compound	symmetry	functional	result
RhTe2S6	C2/m	r²SCAN+rVV10	incompressibility 34 GPa
Ba2EuB6O12	R-3	r²SCAN	B 2p electron count per atom (filled states) 0.9; centroid of the occupied B 2p PDOS (E_VBM = 0) -9.27 eV; O 2p electron count per atom (filled states) 4.4; centroid of the occupied O 2p PDOS (E_VBM = 0) -7.25 eV
AuCu3-type YbIn3	-	r²SCAN	stiffness coefficient c11 89.5 GPa; stiffness coefficient c12 32.9 GPa; stiffness coefficient c44 37.0 GPa
La7Pd2S2	Imm2	r²SCAN	volume per atom 29 Å³/atom
Ba4InN	Cmcm	r²SCAN+rVV10	density 4.92 g/cm³
K2TlUCl6	C2/m	r²SCAN+U	volume per atom 35 Å³/atom
C12H32Se2Si4	P-1	r²SCAN+rVV10	Vzz(Se) -61.4 ×10²¹ V/m²; EFG asymmetry (Se) 0.52
VCoIrAl	F-43m	r²SCAN	σ_abs/V for a small spherical nanoparticle in water at λ = 400–700 nm 5.9 μm²/μm³; σ_abs/V for a small spherical nanoparticle in water at λ = 700–1350 nm 3.6 μm²/μm³
Tl2BaSn2S4	C2/m	HSE	calculated minimum direct energy gap 0.85 eV; calculated SOC-corrected band gap 0.70 eV; calculated direct gap Eg,dir with spin-orbit coupling included 0.73 eV
RbFeZrSe3	P2_1/m	r²SCAN+rVV10	volume per atom 26 Å³/atom
Sr2Pt4InSb3	P-4m2	r²SCAN	In quadrupolar coupling constant CQ (absolute value) 127 MHz; highest-frequency In NQR line 21.2 MHz
epsilon1-copper germanide	-	r²SCAN	σ_abs/V for a small spherical nanoparticle in water at λ = 400–700 nm 15 μm²/μm³; σ_abs/V for a small spherical nanoparticle in water at λ = 700–1350 nm 5.8 μm²/μm³